{"formula": "oxidative addition reaction MoCl4 + N2H4 → Mo(NH2)2Cl4 in the gas phase", "xc": "transition-state theory with Eckart tunneling on ωB97M-V//ωB97X-D3(BJ)", "remark": "this method missed its lab check on rates; needs a change of spin, so may be far slower; may be far slower at low pressure", "log10 of the reaction probability per collision (100 °C, triplet path, high-pressure limit)": -14.7, "log10 of the reaction probability per collision (200 °C, triplet path, high-pressure limit)": -12.7, "log10 of the reaction probability per collision (300 °C, triplet path, high-pressure limit)": -11.4, "log10 of the reaction probability per collision (400 °C, triplet path, high-pressure limit)": -10.3}
{"formula": "gas-phase reaction TeH(NiPr2) → TeH(NHiPr) + propene", "xc": "CCSD(T)//PBE0-D3(BJ)", "remark": "not checked against measurements", "reaction enthalpy at 298 K [kJ/mol]": 64.9}